| Compound | Case | Method | Remark | Result |
|---|---|---|---|---|
| α-quartz SiO2(0001) with 9.7 geminal silanols per nm², after adding 5.6 HCl per nm² | one impact of a neutral 25 eV Ar atom, incident along the normal, aimed at a point 0.1 Å from the highest Si atom, on a line that passes 1.22 Å from Cl 0.6 Å above the top and 0.10 Å from Si 1.1 Å below the top, slab at 0 K, depths below the host's highest atom, negative above it | r2SCAN molecular dynamics | one trajectory, not a mean | distance from the projectile to the nearest atom at 35.9 fs 1.97 Å; distance from the projectile to the nearest atom at 47.9 fs 1.84 Å; distance from the projectile to the nearest atom at 94.4 fs 2.67 Å; distance from the projectile to the nearest atom at 170.9 fs 2.95 Å; distance from the projectile to the nearest atom at 212 fs 2.73 Å; distance from the projectile to the nearest atom at 289.3 fs 3.22 Å |
| amorphous Ga-Zn-O with Ga:Zn = 1:2 | O atom (bonded to 3 Ga at 1.85 to 1.89 Å), defect-free, quenched sample 4 | HSE06 on r2SCAN geometries | such values missed their lab check; a learned potential made the glass | ¹⁷O quadrupolar coupling constant C_Q 6.04 MHz |